First-principles data

Cs2FeGaS4 (C2), under biaxial strain of +3% in the (001) plane, other dimensions fixed by WC => highest spin moment of any atom 3.539 μ_B
MnBr2 (manganese(II) bromide) (P-3m1) by LAK (remark: not the ground state) => highest spin moment of any atom 4.522 μ_B; vs measured: ordered moment = 5 μB (trigonal, for Mn, 1.35 K)
VS2 (vanadium disulfide) (Pa-3), under biaxial strain of +2% in the (001) plane, other dimensions fixed by DFT-PBEsol => highest spin moment of any atom 1.451 μ_B, avg. in-plane stress (+ = tension) 5.314 GPa
BaMnO3 (barium manganite) (R3m), biaxially strained by +3% in the (0001) plane by mBJ => highest spin moment of any atom 2.537 μ_B; vs measured: unstrained BaMnO3 (hexagonal, P63/mmc): ordered moment = 3 μB (for Mn, 1.8 K)
Na2MnN2 (P-3m1) by DFT-HSE06 => highest spin moment of any atom 2.885 μ_B
SrFe4Sb12 (Im-3) by r²SCAN+rVV10 => highest spin moment of any atom 0.858 μ_B
MgNi2B2O6 (Pnnm) by DFT-r2SCAN => highest spin moment of any atom 1.700 μ_B
Li4Mg8Gd (C2/m) by PBE+U => highest spin moment of any atom 7.080 μ_B
La3Fe5HfO14 (P321) by DFT-r2SCAN => highest spin moment of any atom 4.020 μ_B
Tl2FeF4 (P4122) by DFT-r2SCAN => highest spin moment of any atom 3.690 μ_B
Mn3SnAs (R-3m) by HSEsol (remark: not the ground state) => highest spin moment of any atom 3.701 μ_B
Cr4Nb2Ge5 (Ibam) by DFT-PBE => highest spin moment of any atom 1.910 μ_B
Sr2MgCr2O7 (P-42_1m) by DFT-r2SCAN => highest spin moment of any atom 1.860 μ_B
NaRuO2 (R-3m), -4.5% [0001] uniaxial strain by DFT-r2SCAN => highest spin moment of any atom 0.834 μ_B
Bi2FeAlO6 (R3), biaxially strained by +1% in the (0001) plane by DFT-PBEsol (remark: not the ground state) => highest spin moment of any atom 3.919 μ_B, strain energy E_s 2.431 meV/atom, avg. in-plane stress (+ = tension) 3.453 GPa
V2InO4 (Fd-3m) by DFT (LDA) (remark: not the ground state; doubtful) => highest spin moment of any atom 1.544 μ_B
Pt2MnO4 (Fd-3m) by DFT-r2SCAN => highest spin moment of any atom 4.380 μ_B
Cs2MnTe2 (Ibam) by SCAN => highest spin moment of any atom 4.398 μ_B
Cs3V2F9 (P6_3/mmc) by PBE+U => highest spin moment of any atom 1.890 μ_B
MnCoB3 (Cmcm) by DFT-PBE => highest spin moment of any atom 1.750 μ_B
KNbV2O8 (R-3) by DFT-r2SCAN => highest spin moment of any atom 0.000 μ_B
KCo2In9 (P6/mmm) by DFT-PBE => highest spin moment of any atom 0.000 μ_B
Na5Ni9O16 (P2/m) by DFT-r2SCAN => highest spin moment of any atom 1.590 μ_B
K2CuF4 (potassium tetrafluorocuprate(II)) (I4/mmm) by DFT (LDA) (remark: not the ground state) => highest spin moment of any atom 0.000 μ_B